[one-shot HSE06 on r2SCAN+rVV10 orbitals and geometries] isolated slab with 6 metal-atom layers built from bulk Fm-3m ZrO2 in the (100) orientation, after adsorption of 1 H2O per 26 Å² on each of the two surfaces (remark: not checked against measurements; the film left that phase as it relaxed, and what it became depends on the search): slab energy in excess of the bulk crystal and free H2O at 0 K, divided by the total area of both surfaces = 0.011 J/m^2, excess energy over the bulk monoclinic (P21/c) polymorph and free H2O molecules at 0 K = 177.4 meV per cation